Simulation summary

BaZrGe<sub>2</sub>O<sub>7</sub> in C2, conduction electrons by r²SCAN + spin-orbit coupling -> thermopower at room temperature for a doping level of 1e+18 cm⁻³ -406 μV/K, thermopower at room temperature for a doping level of 1e+19 cm⁻³ -215 μV/K, thermopower at room temperature for a doping level of 1e+20 cm⁻³ -71 μV/K, thermopower at room temperature for a doping level of 1e+21 cm⁻³ -36 μV/K
ZnH4C4O4 in C2/c by r²SCAN -> electron Fröhlich coupling constant 5.35, electron polaron binding energy 275 meV, Frohlich coupling strength for holes 10.1, effective LO phonon energy ħω_LO 47 meV
FeRuO<sub>4</sub> in P2<sub>1</sub>/c, calculated at 300 K by r²SCAN+U -> frequency below which phonons contribute 50% of κ<sub>L</sub> in 100 nm grains 116 1/cm, frequency below which phonons contribute 90% of κ<sub>L</sub> in 100 nm grains 238 1/cm
Au<sub>7</sub>P<sub>10</sub>I in P-31m by r²SCAN -> maximum phonon frequency 523 1/cm, mean phonon frequency 224 1/cm, Θ<sub>D</sub> from the first moment of the phonon DOS 430 K, largest gap in the vibrational density of states (VDOS) 26 1/cm, zero-point energy correction 41.7 meV per atom, constant-volume specific heat (Cv, 298 K) 0.216 kJ/(kg K)
RbEu(SO<sub>4</sub>)<sub>2</sub> in C2/c, calculated at 300 K by r²SCAN -> frequency ω at which the normalized cumulative κ<sub>L</sub> reaches 50% 42 1/cm, frequency ω at which the normalized cumulative κ<sub>L</sub> reaches 90% 154 1/cm
AsTeSe in C2/m by r²SCAN + spin-orbit coupling (remark: The undoped crystal's own electrons and holes change the coefficient by 10 μV/K or more up to 10¹⁹ per cm³ at 600 K and up to 10¹⁹ at 900 K, and the second set's often at heavier doping and lower temperature too. Those values hang on the gap, and on giving electrons and holes the same relaxation time. r2SCAN usually makes a gap too narrow. HSE06 gives these bands a gap of 0.43 eV) -> S<sub>undoped</sub>(300 K) with DOS scattering 236 μV/K, S<sub>undoped</sub>(600 K) with DOS scattering 142 μV/K, S<sub>undoped</sub>(900 K) with DOS scattering 105 μV/K
RhAsSe in P2<sub>1</sub>3 by r²SCAN -> root-mean-square displacement of Rh along one axis at 298 K 0.055 angstrom, root-mean-square displacement of As along one axis at 298 K 0.060 angstrom, root-mean-square displacement of Se along one axis at 298 K 0.060 angstrom
Ba<sub>2</sub>YInO<sub>5</sub> in Cmc2<sub>1</sub> by r²SCAN -> Ba rms displacement from equilibrium along a, ⟨u_a²⟩^(1/2), at 298 K 0.084 angstrom, rms displacement of Ba along the b axis at 298 K 0.083 angstrom, rms displacement of Ba along c at 298 K 0.103 angstrom, Y rms displacement from equilibrium along a, ⟨u_a²⟩^(1/2), at 298 K 0.073 angstrom, rms displacement of Y along the b axis at 298 K 0.070 angstrom, rms displacement of Y along c at 298 K 0.081 angstrom
Zr<sub>6</sub>C<sub>5</sub>O in C2/m by r²SCAN -> volume per atom 12.9 Å^3/atom
Ga<sub>2</sub>Al<sub>4</sub>O<sub>9</sub> in P-3c1, conduction electrons by HSE06 + spin-orbit coupling -> peak thermoelectric power factor per relaxation time at room temperature 2.5 ×10¹⁰ W/(m K² s), peak thermoelectric power factor per relaxation time at 600 K 7.3 ×10¹⁰ W/(m K² s), peak thermoelectric power factor per relaxation time at 900 K 13 ×10¹⁰ W/(m K² s)
NbSe<sub>2</sub>Cl<sub>2</sub> in P-1, calculated at 300 K by r²SCAN+rVV10 -> lattice thermal conductivity κ<sub>L</sub> of an individual 100 nm crystallite along the a axis 3.2 W m-1 K-1, grain-interior phonon thermal conductivity parallel to b at 100 nm grain size 4.4 W m-1 K-1, lattice thermal conductivity κ<sub>L</sub> of an individual 100 nm crystallite along the c axis 1.1 W m-1 K-1
BeSiAsP in Cc, calculated at 600 K by r²SCAN -> lattice thermal conductivity κ<sub>L</sub> of an individual 100 nm crystallite along the a axis 12 W m-1 K-1, grain-interior phonon thermal conductivity parallel to b at 100 nm grain size 12 W m-1 K-1, lattice thermal conductivity κ<sub>L</sub> of an individual 100 nm crystallite along the c axis 13 W m-1 K-1